r²SCAN+rVV10 predicts that Ta-substituted Al(111) with 25% Ta in the first atomic layer (remark: the added element's arrangement is assumed) has a work function of 4.21 eV.